Calculated properties

tetragonal Rb4IrO4 (I4/m, #87) by DFT-HSE06 (remark: not the ground state) => largest on-site spin moment 1.443 μB
delafossite ScCuO2 (R-3m), Ti substituting for Sc, 1 in 13 by r2SCAN+D3(BJ)-ATM (remark: doubtful: the run may have ended in a false, metastable or unconverged electronic or spin state) => largest on-site spin moment 0.697 μB
orthorhombic SmSeO3Cl (Pnma, #62) by HLE17 => largest on-site spin moment 5.100 μB
Cs2K2NiO4 (Cm) by DFT-HSE06 => largest on-site spin moment 1.013 μB, mixing enthalpy with respect to C2/m Cs4NiO4 and C2/m K4NiO4 23.99 meV/atom